{"formula": "gaseous PtF6", "case": "name: platinum hexafluoride", "xc": "G0W0@ωB97X-D3(BJ)//ωB97X-D3(BJ)", "remark": "not checked against measurements", "ionisation energy of occupied level 1, counted from the highest, degenerate levels grouped [eV]": 13.6, "ionisation energy of occupied level 2, counted from the highest, degenerate levels grouped [eV]": 14.1, "ionisation energy of occupied level 3, counted from the highest, degenerate levels grouped [eV]": 14.7, "ionisation energy of occupied level 4, counted from the highest, degenerate levels grouped [eV]": 15.0, "ionisation energy of occupied level 5, counted from the highest, degenerate levels grouped [eV]": 15.3, "ionisation energy of occupied level 6, counted from the highest, degenerate levels grouped [eV]": 15.5}
{"formula": "an extra N atom in amorphous W64B20N16", "case": "mean over cells, without zero-point energy", "xc": "PBEsol on rescaled r²SCAN geometries", "remark": "not checked against measurements; a site's energy may be too low, if the glass itself settled; a most stable site has a host atom moved to another place, and a lower one may have been missed; a cell of the glass isn't fully settled; a learned potential made the glass", "E_sol (most stable site, per atom, vs. N₂ gas) [eV]": -1.46}
{"formula": "Al/Ru-terminated RuAl(110) with adsorbed CH₃C(O)CHCCH₂", "xc": "detailed balance with unit sticking on rev-vdW-DF2", "remark": "this method missed its lab check on binding energies", "log10(kd/s⁻¹) for desorption at 200 °C": -15.0, "log10(kd/s⁻¹) for desorption at 300 °C": -9.0, "log10(kd/s⁻¹) for desorption at 400 °C": -4.8}
{"formula": "rutile TiO2", "sg": "P42/mnm", "case": "vacancy of O, net spin 0 μB at charge +2 and 1 μB at charge +1", "xc": "HSE", "remark": "depends on the cell's size; such energies were too low in their lab check", "E_abs for electron photoemission to the conduction band from q = +1 (vertical) [eV]": 1.28}
{"formula": "Mg-W co-doped m-Hf₀.₅Zr₀.₅O₂ (P21/c), 3.12 cat% Mg and 3.12 cat% W", "case": "fully relaxed, single Hf₁₅Zr₁₅MgWO₆₄ SQS", "xc": "DFT-LDA", "remark": "not checked against measurements", "energy relative to the polar o-phase (Pca2_1) [meV per formula unit]": -41.9}
{"formula": "RuSi", "sg": "Pm-3m, cubic", "case": "unsupported (110) film with a thickness of 2.27 nm, made, number of atomic layers N = 11", "xc": "PBEsol + non-self-consistent spin-orbit coupling on rescaled r²SCAN geometries", "density of states at the Fermi level [states/(eV atom)]": 0.220}
{"formula": "Al-site Zn near the a-Al₂O₃/a-In₃GaZn₂O₈ interface", "case": "1.3 Å into the amorphous Al2O3 from interface 1, at a site bonded to 4 O, Fermi level at the VBM of amorphous In3GaZn2O8, against hcp Zn and fcc Al", "xc": "HSE", "remark": "one site in one model; includes a wider rearrangement of the stack; a hybrid's energy for a metal is a doubtful reference; not checked against measurements", "formation energy, charge state +1 [eV]": 4.55}
{"formula": "hydrolysis of the Ga–P bond in the GaP cluster model Ga(OH)₂(H₂O)-PH₂ by H2O in aqueous solution", "case": "cluster-continuum, 1 added explicit waters, pure H2O, hydrolysis path", "xc": "DLPNO-CCSD(T)/CBS//B3LYP-D4 plus ωB97M-V/SMD solvation", "remark": "this method missed its lab check; in ωB97M-V/SMD it lies below a neighboring minimum, so is no barrier from that side; includes the metal's uptake of water; the metal may hold too few waters", "free energy of the second transition state (Ga–P bond breaking) relative to the isolated reactants at 25 °C [kJ/mol]": 18.6}
{"formula": "α-cristobalite SiO₂(101) with 4.9 Q³ silanols/nm²", "case": "O atom (in C4H13MoN2O; bonded to H and Mo; accepting 2 H bonds from O) of the adsorbed product of the step O-Mo(NMe2)3* + H2O → O-Mo(NMe2)2(OH)* + HNMe2 (earlier: Mo(NMe2)4 binds at O-H and loses NMe2 as HNMe2), adsorption density 0.61 nm⁻²", "xc": "PBEsol ΔSCF on r²SCAN+rVV10 geometries", "remark": "not checked against measurements; not fully relaxed in its magnetic state; the product may have lower forms", "O 1s chemical shift referenced to the oxygen atom bonded to 2 H in the free H₂O molecule [eV]": -2.31}
{"formula": "wurtzite GaN", "sg": "P6₃mc, hexagonal", "case": "Al–Cd defect pair (Al_Ga–Cd_Ga), charge 0, spin 1/2, about Cs symmetry, nucleus: Ga with 4 N at 1.92 to 1.96 Å, 5.16 Å from the atom with the most spin, mean of 2 alike", "xc": "HSE", "⁶⁹Ga quadrupolar coupling constant CQ [MHz]": -7.02, "quadrupole asymmetry parameter": 0.68, "N↑ − N↓ in the atom's Voronoi cell [electrons]": 0.002, "s-projected spin magnetization within the atom's PAW sphere [electrons]": -0.001, "site-projected net spin of p character (PAW sphere) [electrons]": 0.002, "atomic d spin population ρd (PAW sphere) [electrons]": 0.003}
{"formula": "clean (111) surface of nickel", "case": "C atom (in C2H5S; bonded to 3 H and C) of reacted EtSH (split into C2H5S (on Ni) and H (on Ni)), adsorption density 1.20 nm⁻²", "xc": "PBEsol ΔSCF on r²SCAN+rVV10 geometries", "remark": "not checked against measurements; other products may be lower; the hole is probably overscreened in this small cell", "core-level C 1s binding-energy shift (relative to C bonded to 3 H and C in gaseous EtSH, after adding the adsorbate-free surface's work function) [eV]": -0.84}
{"formula": "a-InGaO (In:Ga = 2:1)", "case": "In atom (bonded to 6 O at 2.06 to 2.46 Å), defect-free quenched configuration #7", "xc": "LAK on r²SCAN geometries", "remark": "such values missed their lab check, which had only other elements; a learned potential made the glass; the sign means little, as η is near 1", "¹¹⁵In C_Q [MHz]": -209}